DFT results

* SrTa3O6 (R3m, no. 160), V_Sr^×, 50-atom supercell, elemental reference states: r²SCAN formation energy -3.0 eV
* In3Al2N3As2 (Cm, no. 8), V_Al^× (3-fold site), 30-atom supercell, elemental reference states: HSE06 (remark: doubtful: it includes the strain energy of another functional's geometry) formation energy 5.0 eV
* Nb2Mo3S7Se3, Nb_Se^× (site 2 of 3) in a sheet, 30-atom supercell, elemental reference states: MS-PBEl (remark: doubtful: it includes the strain energy of another functional's geometry) formation energy 3.1 eV
* monoclinic V6C5 (C2/m, no. 12), N_i^×, V-rich limit, 33-atom supercell: PET-OMAD-S (machine-learned potential) formation energy -0.9 eV
* Ti4C2PSe (P-6m2, no. 187), V_Ti^× (site 1 of 2), 32-atom supercell, elemental reference states: r2SCAN+SOC (remark: doubtful: it includes the strain energy of another functional's geometry) formation energy 4.4 eV
* Cu3Ga3Se2Te4 (Cc, no. 9), Te_Se^× (site 2 of 2), 24-atom supercell, elemental reference states: PBEsol formation energy 0.4 eV
* V6RhCu (Pm-3, no. 200), O_i^×, 32-atom supercell, elemental reference states: PBEsol formation energy -1.6 eV
* Y6GaSn2 (P-62m), neutral Sn vacancy, 27-atom cell, from the pure elements: SOGGA11 (remark: doubtful: it includes the strain energy of another functional's geometry) formation energy 3.3 eV